First-principles data

DFT (r2SCAN) run on tetragonal potassium scandium fluoride K₂ScF₅ (No. 123) (remark: doubtful) finished: me* = 3.62 m0